Simulation summary

crystal	symmetry	system	functional	remark	result	experiment
hexagonal Si2CGe	P63mc	(10-10)-oriented surface, film thickness 8.8 Å	PBE+D3(BJ)	-	near-Fermi-level density of states (DOS, window half-width ≈ 0.2 eV) 0.368 states/eV per atom	-
moncheite (platinum ditelluride)	-	-	DFT (PBE)	-	near-Fermi-level density of states (DOS, window half-width ≈ 0.2 eV) 0.422 states/eV per atom	-
monoclinic CuTe2Cl	P21/c	two-dimensional structure, thickness 1 layer	DFT-LDA	-	electron affinity (EA) 4.37 eV	-
orthorhombic AgVOSe	Pmm2	-	DFT (r2SCAN)	-	near-Fermi-level density of states (DOS, window half-width ≈ 0.4 eV) 0.372 states/eV per atom; DOS spin polarization near E_F 90.96 %; largest atomic spin magnetic moment 1.954 μ_B	-
manganese aluminate spinel	-	-	LDA+U	-	largest atomic spin magnetic moment 4.514 μ_B	ordered moment 3.91 μB (cubic, for Mn, 4.2 K)
monoclinic NbW2S5Se	Cm	-	PBE+D3(BJ)	-	average volume per atom 18.1 Å³ per atom	-
orthorhombic ordered CaSn0.5Ge0.5	Amm2	-	DFT (PBEsol)	-	ΔE_f -0.69 eV/atom	-
rhombohedral AgCu	R-3m	(11-20)-oriented surface, film thickness 5.5 Å	PET-OMAD-S (machine-learned potential)	-	surface energy 1.36 J m⁻²	-
cubic BaSrLiReO6	F-43m	-	DFT-LDA	doubtful	harmonic average of the effective mass of holes over crystal directions 1.689 mₑ	-
rhombohedral Ge4SnSiN8	R3m	neutral germanium vacancy (4-fold site), supercell size: 28 atoms	AM05	doubtful: the moment doesn't fit the electron count, so bands are partly filled on this k-mesh	total magnetic moment per cell 0.600 μ_B; largest atomic spin magnetic moment 0.370 μ_B	-
rhombohedral PbSnBr6	R3	two-dimensional structure, thickness 1 layer	DFT-LDA	-	cleavage energy E_cl 0.24 J m⁻²	-
cubic indium (In)	Im-3m	(111)-oriented surface, film thickness 9.9 Å	DFT (PBE)	doubtful	near-Fermi-level density of states (DOS, window half-width ≈ 0.2 eV) 0.376 states/eV per atom	-